Simulation summary

Task: estimate the r2SCAN+rVV10 result for C10H7ClN2O2 (#4).
Answer: ⟨q_Bader⟩(C) 0.41 e, ⟨q_Bader⟩(H) 0.15 e, ⟨q_Bader⟩(O) -1.18 e, ⟨q_Bader⟩(N) -1.28 e and ⟨q_Bader⟩(Cl) -0.23 e

Task: estimate the r2SCAN+rVV10 result for PtSnS3 (Pnma).
Answer: ⟨q_Bader⟩(Pt) 0.53 e, ⟨q_Bader⟩(Sn) 1.08 e and ⟨q_Bader⟩(S) -0.54 e

Task: estimate the r2SCAN+rVV10 result for VTeI (#11).
Answer: ⟨q_Bader⟩(V) 1.20 e, ⟨q_Bader⟩(Te) -0.68 e and ⟨q_Bader⟩(I) -0.52 e

Task: estimate the r2SCAN result for NaBrF6 (#148).
Answer: ⟨q_Bader⟩(Na) 0.92 e, ⟨q_Bader⟩(Br) 2.45 e and ⟨q_Bader⟩(F) -0.56 e

Q: What does r2SCAN give for Ga6Pd4Ba (#187)?
A: The ⟨q_Bader⟩(Ba) is 1.24 e, the ⟨q_Bader⟩(Pd) is -0.78 e and the ⟨q_Bader⟩(Ga) is 0.32 e.

Task: estimate the r2SCAN result for Al2Ir2Fe2TaTi (#115).
Answer: ⟨q_Bader⟩(Ti) 1.48 e, ⟨q_Bader⟩(Ta) 1.37 e, ⟨q_Bader⟩(Fe) -0.55 e, ⟨q_Bader⟩(Ir) -2.83 e and ⟨q_Bader⟩(Al) 1.96 e

Task: estimate the r2SCAN+U result for SrNi2TeO6 (R3).
Answer: ⟨q_Bader⟩(Sr) 1.63 e, ⟨q_Bader⟩(Ni) 1.36 e, ⟨q_Bader⟩(Te) 3.37 e and ⟨q_Bader⟩(O) -1.28 e

Task: estimate the r2SCAN+rVV10 result for BeCN2 (#8).
Answer: ⟨q_Bader⟩(Be) 1.71 e, ⟨q_Bader⟩(C) 1.53 e and ⟨q_Bader⟩(N) -1.62 e